Calculated properties

Within r²SCAN, for the best-conducting or the mean polarisation, AlB2-type LuB2 is found to have an energy of the lowest plasmon for the best-conducting or the mean polarisation of 19.48 eV.
Within r²SCAN, for the best-conducting or the mean polarisation, MgPd2Al (space group Fm-3m) (wavelength: 850, thickness: 10) (remark: above a zero of ε1 at 2.81 eV that is too damped to count) is found to have an energy of the lowest plasmon for the best-conducting or the mean polarisation of 15.93 eV.
LiPdCd2 (space group Fm-3m) (wavelength: 633, thickness: 10) was studied in PBEsol, for the best-conducting or the mean polarisation (remark: above a zero of ε1 at 5.44 eV that is too damped to count), where its energy of the lowest plasmon for the best-conducting or the mean polarisation equals 10.62 eV.
Ti2GaN (space group P6_3/mmc) was studied in r²SCAN, for the best-conducting or the mean polarisation (remark: above a zero of ε1 at 0.63 eV that is too damped to count), where its energy of the lowest plasmon for the best-conducting or the mean polarisation equals 15.84 eV.
CoPtO2 (space group P6_3/mmc) was studied in r²SCAN, for the best-conducting or the mean polarisation, where its energy of the lowest plasmon for the best-conducting or the mean polarisation equals 5.21 eV.
LuTe3 (space group P4/nmm) was studied in r²SCAN+rVV10, for the best-conducting or the mean polarisation, where its energy of the lowest plasmon for the best-conducting or the mean polarisation equals 16.87 eV.
ZnNiTe (space group F-43m) was studied in r²SCAN+rVV10, for the best-conducting or the mean polarisation, where its energy of the lowest plasmon for the best-conducting or the mean polarisation equals 17.16 eV.
YMgAl (space group P-62m) was studied in r²SCAN, for the best-conducting or the mean polarisation, where its energy of the lowest plasmon for the best-conducting or the mean polarisation equals 12.59 eV.
Within r²SCAN, for the best-conducting or the mean polarisation, CsGaAs (space group P-6m2) is found to have an energy of the lowest plasmon for the best-conducting or the mean polarisation of 1.54 eV.
Within r²SCAN+rVV10, for the best-conducting or the mean polarisation, TlTaSe2 (space group P-6m2) is found to have an energy of the lowest plasmon for the best-conducting or the mean polarisation of 1.47 eV.
NbNi2Ir (space group Pmmn) (wavelength: 633, thickness: 10) was studied in r²SCAN, for the best-conducting or the mean polarisation, where its energy of the lowest plasmon for the best-conducting or the mean polarisation equals 15.08 eV.
Within r²SCAN, for the best-conducting or the mean polarisation, BaCuIn6 (space group P4/mmm) is found to have an energy of the lowest plasmon for the best-conducting or the mean polarisation of 10.96 eV.
Within r²SCAN+rVV10, for the best-conducting or the mean polarisation, Ba3Pt2Sb2 (space group R-3m) (remark: above a zero of ε1 at 0.60 eV that is too damped to count) is found to have an energy of the lowest plasmon for the best-conducting or the mean polarisation of 10.08 eV.
Within r²SCAN+rVV10, for the best-conducting or the mean polarisation, YTe5 (space group P4/nmm) is found to have an energy of the lowest plasmon for the best-conducting or the mean polarisation of 17.05 eV.
LiPtBi (space group F-43m) (wavelength: 633, thickness: 10) was studied in r²SCAN, for the best-conducting or the mean polarisation (remark: above a zero of ε1 at 3.34 eV that is too damped to count), where its energy of the lowest plasmon for the best-conducting or the mean polarisation equals 14.38 eV.
Within r²SCAN, for the best-conducting or the mean polarisation, NaBi (space group P4/mmm) is found to have an energy of the lowest plasmon for the best-conducting or the mean polarisation of 3.62 eV.
In7Ta4F24 (space group P-1) (wavelength: 633, thickness: 10) was studied in r²SCAN+rVV10, for the best-conducting or the mean polarisation, where its energy of the lowest plasmon for the best-conducting or the mean polarisation equals 3.04 eV.
Within PBEsol, for the best-conducting or the mean polarisation, TiNbMo4 (space group P4/mmm) (wavelength: 633, thickness: 10) (remark: above a zero of ε1 at 1.96 eV that is too damped to count) is found to have an energy of the lowest plasmon for the best-conducting or the mean polarisation of 10.77 eV.
YCoAlSi (space group Cmcm) (wavelength: 633, thickness: 10) was studied in PBEsol, for the best-conducting or the mean polarisation, where its energy of the lowest plasmon for the best-conducting or the mean polarisation equals 15.83 eV.
Within r²SCAN, for the best-conducting or the mean polarisation, NaLi5Sn2 (space group I-42d) is found to have an energy of the lowest plasmon for the best-conducting or the mean polarisation of 1.99 eV.
Within r²SCAN, for the best-conducting or the mean polarisation, Nb3N4 (space group Pm-3m) is found to have an energy of the lowest plasmon for the best-conducting or the mean polarisation of 1.69 eV.
NaPt3B2 (space group P6/mmm) was studied in r²SCAN, for the best-conducting or the mean polarisation, where its energy of the lowest plasmon for the best-conducting or the mean polarisation equals 16.26 eV.
Within r²SCAN, for the best-conducting or the mean polarisation, Li3MgPd2Ge2 (space group R-3m) is found to have an energy of the lowest plasmon for the best-conducting or the mean polarisation of 2.54 eV.
LiMg2Ga3 (space group Cmmm) was studied in r²SCAN, for the best-conducting or the mean polarisation, where its energy of the lowest plasmon for the best-conducting or the mean polarisation equals 13.33 eV.
Within r²SCAN, for the best-conducting or the mean polarisation, Ca2In5Si (space group P4/mmm) is found to have an energy of the lowest plasmon for the best-conducting or the mean polarisation of 12.06 eV.
Lu2Pt (space group Pnma) was studied in r²SCAN+rVV10, for the best-conducting or the mean polarisation, where its energy of the lowest plasmon for the best-conducting or the mean polarisation equals 14.33 eV.
LiNbTe2 (space group P-3m1) was studied in r²SCAN, for the best-conducting or the mean polarisation (remark: above a zero of ε1 at 0.99 eV that is too damped to count), where its energy of the lowest plasmon for the best-conducting or the mean polarisation equals 17.60 eV.
Within r²SCAN, for the best-conducting or the mean polarisation, Sc2Cr3Si4 (space group Pnma) (wavelength: 250, thickness: 10) (remark: above a zero of ε1 at 3.59 eV that is too damped to count) is found to have an energy of the lowest plasmon for the best-conducting or the mean polarisation of 18.96 eV.
PbCu2Te3 (space group P2_1/m) was studied in r²SCAN, for the best-conducting or the mean polarisation, where its energy of the lowest plasmon for the best-conducting or the mean polarisation equals 15.78 eV.
BaCuSn2 (space group Cmcm) was studied in r²SCAN+rVV10, for the best-conducting or the mean polarisation, where its energy of the lowest plasmon for the best-conducting or the mean polarisation equals 11.46 eV.
MgPdSn (space group P-62m) was studied in r²SCAN, for the best-conducting or the mean polarisation (remark: above a zero of ε1 at 1.26 eV that is too damped to count), where its energy of the lowest plasmon for the best-conducting or the mean polarisation equals 13.72 eV.
Within r²SCAN, for the best-conducting or the mean polarisation, Mg2AuIn (space group F-43m) is found to have an energy of the lowest plasmon for the best-conducting or the mean polarisation of 12.19 eV.